First-principles data

Si-doped polar orthorhombic (Pca2_1) ZrO2 with Si on 6.25% of the cation sites and uncompensated vacancies on 3.12% of the O sites, cell and ions relaxed to zero stress, single Zr30Si2O62 SQS cell, single-domain state, 1 along the long axis, 3 along P measured from the fluorite phase
functional: r²SCAN
remark: not checked against measurements
piezoelectric modulus e33: -1.22 C/m²
piezoelectric modulus e31: -1.33 C/m²
piezoelectric modulus e32: -1.13 C/m²
piezoelectric modulus e15: -0.16 C/m²
piezoelectric modulus e24: 0.71 C/m²

polar orthorhombic (Pca21) HfO2 with Y on 6.25% of the cation sites and compensating vacancies on 1.56% of the O sites, single-domain (111) epitaxial film at +1% in-plane biaxial strain, single Hf30Y2O63 SQS, 1 ∥ long axis, 3 ∥ polarization defined relative to the fluorite phase
functional: r2SCAN+rVV10
remark: not checked against measurements
piezoelectric modulus e33: -1.24 C/m²
piezoelectric modulus e31: -1.68 C/m²
piezoelectric modulus e32: -1.44 C/m²
piezoelectric modulus e15: -0.26 C/m²
piezoelectric modulus e24: 0.60 C/m²

polar orthorhombic (Pca21) ZrO2 with Y on 6.25% of the cation sites and Ta on 6.25% of the cation sites, (001) film at +2% biaxial strain, one quasi-random Zr28Y2Ta2O64 cell, single domain, axis 1 the long one and 3 along the polarization as counted from fluorite
functional: PBEsol
remark: not checked against measurements
piezoelectric modulus e33: -2.25 C/m²
piezoelectric modulus e31: -3.11 C/m²
piezoelectric modulus e32: -2.17 C/m²
piezoelectric modulus e15: -0.59 C/m²
piezoelectric modulus e24: 0.60 C/m²

polar orthorhombic (Pca21) HfO2 with La on 6.25% of the cation sites, Gd on 6.25% of the cation sites and compensating vacancies on 3.12% of the O sites, stress-free, one quasi-random Hf28La2Gd2O62 cell, single domain, axis 1 the long one and 3 along the polarization as counted from fluorite
functional: r2SCAN+rVV10
remark: not checked against measurements
piezoelectric modulus e33: -0.86 C/m²
piezoelectric modulus e31: -0.21 C/m²
piezoelectric modulus e32: -0.95 C/m²
piezoelectric modulus e15: 0.07 C/m²
piezoelectric modulus e24: 0.84 C/m²

wurtzite Al0.67Sc0.33N alloyed with Ga at 33.3% of the cation sites, 0 GPa, Sc16Al16Ga16N48 quasirandom supercell, single configuration, one polar domain
functional: r²SCAN
remark: not checked against measurements
piezoelectric modulus e33: 1.98 C/m²
piezoelectric modulus e31: -0.61 C/m²
piezoelectric modulus e15: -0.24 C/m²
effective piezoelectric stress coefficient e31,f of a clamped film: -1.71 C/m²

wurtzite AlN with In on 25% of the cation sites, with the dopants filling whole columns along c, stress-free, Al36In12N48 cell, single domain
functional: HSE06
remark: not checked against measurements
piezoelectric modulus e33: 1.36 C/m²
piezoelectric modulus e31: -0.58 C/m²
piezoelectric modulus e15: -0.36 C/m²
effective piezoelectric stress coefficient e31,f of a clamped film: -0.99 C/m²

polar orthorhombic (Pca21) HfO2 with Ca on 3.12% of the cation sites and compensating vacancies on 1.56% of the O sites, cell and ions relaxed to zero stress, single Hf31CaO63 SQS cell, single-domain state, 1 along the long axis, 3 along P measured from the fluorite phase
functional: LDA
remark: not checked against measurements
piezoelectric modulus e33: -1.36 C/m²
piezoelectric modulus e31: -1.05 C/m²
piezoelectric modulus e32: -1.35 C/m²
piezoelectric modulus e15: -0.13 C/m²
piezoelectric modulus e24: 0.66 C/m²

polar orthorhombic (Pca21) HfO2 with La on 3.12% of the cation sites and F on 1.56% of the anion sites, cell and ions relaxed to zero stress, single Hf31LaO63F SQS cell, single-domain state, 1 along the long axis, 3 along P measured from the fluorite phase
functional: PBEsol
remark: not checked against measurements
piezoelectric modulus e33: -1.37 C/m²
piezoelectric modulus e31: -1.53 C/m²
piezoelectric modulus e32: -1.35 C/m²
piezoelectric modulus e15: -0.21 C/m²
piezoelectric modulus e24: 0.67 C/m²

polar orthorhombic (space group No. 29) ZrO2 co-substituted with La (12.5% of cation sites) and Ge (6.25% of cation sites) plus compensating O-site vacancies (3.12% of O sites), cell and ions relaxed to zero stress, single Zr26La4Ge2O62 SQS cell, single-domain state, 1 along the long axis, 3 along P measured from the fluorite phase
functional: PBEsol
remark: not checked against measurements; the polar phase is strongly distorted; a more distorted form of the stress-free polar phase is lower
piezoelectric modulus e33: -0.79 C/m²
piezoelectric modulus e31: -1.11 C/m²
piezoelectric modulus e32: -0.89 C/m²
piezoelectric modulus e15: 0.03 C/m²
piezoelectric modulus e24: 0.97 C/m²

wurtzite AlN with Mg on 12.5% of the cation sites and Mo on 4.17% of the cation sites, stress-free, one quasi-random Al40Mg6Mo2N48 cell, single domain
functional: HSE06
remark: not checked against measurements
piezoelectric modulus e33: 1.82 C/m²
piezoelectric modulus e31: -0.58 C/m²
piezoelectric modulus e15: -0.27 C/m²
effective piezoelectric stress coefficient e31,f of a clamped film: -1.27 C/m²

o-ZrO2 (Pca2₁, polar), (001) layer strained biaxially by -2%, no domain walls, long axis as 1 and polarization direction as 3, fluorite taken as the nonpolar reference
functional: r2SCAN+rVV10
remark: not checked against measurements
piezoelectric modulus e33: -0.98 C/m²
piezoelectric modulus e31: -0.90 C/m²
piezoelectric modulus e32: -2.00 C/m²
piezoelectric modulus e15: -0.07 C/m²
piezoelectric modulus e24: 0.84 C/m²

polar orthorhombic (Pca21) ZrO2 with Gd on 3.12% of the cation sites and Ta on 3.12% of the cation sites, cell and ions relaxed to zero stress, single Zr30GdTaO64 SQS cell, single-domain state, 1 along the long axis, 3 along P measured from the fluorite phase
functional: LDA
remark: not checked against measurements
piezoelectric modulus e33: -1.83 C/m²
piezoelectric modulus e31: -1.29 C/m²
piezoelectric modulus e32: -1.71 C/m²
piezoelectric modulus e15: -0.18 C/m²
piezoelectric modulus e24: 0.80 C/m²

wurtzite AlN with Ti on 2.08% of the cation sites and C on 2.08% of the anion sites, stress-free, one quasi-random Al47TiCN47 cell, single domain
functional: r2SCAN+rVV10
remark: not checked against measurements
piezoelectric modulus e33: 1.54 C/m²
piezoelectric modulus e31: -0.59 C/m²
piezoelectric modulus e15: -0.29 C/m²
effective piezoelectric stress coefficient e31,f of a clamped film: -1.04 C/m²

polar orthorhombic (Pca21) ZrO2 with Er on 6.25% of the cation sites and compensating vacancies on 1.56% of the O sites, single-domain (001) epitaxial film at +2% in-plane biaxial strain, single Zr30Er2O63 SQS, 1 ∥ long axis, 3 ∥ polarization defined relative to the fluorite phase
functional: PBEsol
remark: not checked against measurements
piezoelectric modulus e33: -1.97 C/m²
piezoelectric modulus e31: -2.50 C/m²
piezoelectric modulus e32: -1.94 C/m²
piezoelectric modulus e15: -0.49 C/m²
piezoelectric modulus e24: 0.58 C/m²

wurtzite AlN with Mg on 4.17% of the cation sites and O on 4.17% of the anion sites, 0 GPa, Al46Mg2N46O2 quasirandom supercell, single configuration, one polar domain
functional: r²SCAN
remark: not checked against measurements
piezoelectric modulus e33: 1.51 C/m²
piezoelectric modulus e31: -0.59 C/m²
piezoelectric modulus e15: -0.31 C/m²
effective piezoelectric stress coefficient e31,f of a clamped film: -1.03 C/m²

wurtzite Al0.75Sc0.25N doped with Si (18.8% of cation sites), charge-compensated by cation vacancies (6.25% of cation sites), 0 GPa, Al24Sc12Si9N48 quasirandom supercell, single configuration, one polar domain
functional: PBEsol
remark: not checked against measurements
piezoelectric modulus e33: 2.95 C/m²
piezoelectric modulus e31: -0.65 C/m²
piezoelectric modulus e15: -0.20 C/m²
effective piezoelectric stress coefficient e31,f of a clamped film: -2.44 C/m²

polar orthorhombic (Pca21) ZrO2 with La on 12.5% of the cation sites and compensating vacancies on 3.12% of the O sites, cell and ions relaxed to zero stress, single Zr28La4O62 SQS cell, single-domain state, 1 along the long axis, 3 along P measured from the fluorite phase
functional: PBEsol
remark: not checked against measurements; the polar phase is strongly distorted; functionals disagree widely
piezoelectric modulus e33: -0.30 C/m²

wurtzite BeO alloyed with Mg at 25% of the cation sites, 0 GPa, Be36Mg12O48 quasirandom supercell, single configuration, one polar domain
functional: LDA
remark: not checked against measurements
piezoelectric modulus e33: 1.43 C/m²
piezoelectric modulus e31: -0.59 C/m²
piezoelectric modulus e15: -0.27 C/m²
effective piezoelectric stress coefficient e31,f of a clamped film: -1.15 C/m²

polar orthorhombic (Pca21) Hf0.5Zr0.5O2 with Sc on 6.25% of the cation sites and compensating vacancies on 1.56% of the O sites, single-domain (111) epitaxial film at -1% in-plane biaxial strain, single Hf15Zr15Sc2O63 SQS, 1 ∥ long axis, 3 ∥ polarization defined relative to the fluorite phase
functional: r2SCAN+rVV10
remark: not checked against measurements
piezoelectric modulus e33: -1.41 C/m²
piezoelectric modulus e31: -1.05 C/m²
piezoelectric modulus e32: -1.52 C/m²
piezoelectric modulus e15: -0.14 C/m²
piezoelectric modulus e24: 0.69 C/m²

GaN (wurtzite), Mg content 12.5% and Mo content 4.17% of cation sites, 0 GPa, Ga40Mg6Mo2N48 quasirandom supercell, single configuration, one polar domain
functional: r2SCAN+rVV10
remark: not checked against measurements
piezoelectric modulus e33: 0.99 C/m²
piezoelectric modulus e31: -0.42 C/m²
piezoelectric modulus e15: -0.26 C/m²
effective piezoelectric stress coefficient e31,f of a clamped film: -0.72 C/m²

GaN (wurtzite), Mg content 16.7% and Hf content 16.7% of cation sites, single-domain (0001) epitaxial film, -2% biaxial strain, alloy modeled by one Ga32Mg8Hf8N48 SQS
functional: LDA
remark: not checked against measurements
piezoelectric modulus e33: 1.12 C/m²
piezoelectric modulus e31: -0.65 C/m²
piezoelectric modulus e15: -0.42 C/m²
effective piezoelectric stress coefficient e31,f of a clamped film: -1.10 C/m²

wurtzite Ga0.75Sc0.25N alloyed with La at 2.08% of the cation sites, 0 GPa, Ga35Sc12LaN48 quasirandom supercell, single configuration, one polar domain
functional: LDA
remark: not checked against measurements
piezoelectric modulus e33: 1.66 C/m²
piezoelectric modulus e31: -0.55 C/m²
piezoelectric modulus e15: -0.34 C/m²
effective piezoelectric stress coefficient e31,f of a clamped film: -1.34 C/m²

polar orthorhombic (Pca21) ZrO2 with Ge on 3.12% of the cation sites and Ti on 3.12% of the cation sites, cell and ions relaxed to zero stress, single Zr30GeTiO64 SQS cell, single-domain state, 1 along the long axis, 3 along P measured from the fluorite phase
functional: r²SCAN
remark: not checked against measurements
piezoelectric modulus e33: -1.79 C/m²
piezoelectric modulus e31: -2.81 C/m²
piezoelectric modulus e32: -2.25 C/m²
piezoelectric modulus e15: -0.50 C/m²
piezoelectric modulus e24: 0.92 C/m²

GaN (wurtzite), Mg content 25% and Mo content 8.33% of cation sites, 0 GPa, Ga32Mg12Mo4N48 quasirandom supercell, single configuration, one polar domain
functional: r²SCAN
remark: not checked against measurements; the gap is narrow, which makes responses unsure
piezoelectric modulus e33: 0.97 C/m²
piezoelectric modulus e31: -0.32 C/m²
piezoelectric modulus e15: -0.22 C/m²
effective piezoelectric stress coefficient e31,f of a clamped film: -0.64 C/m²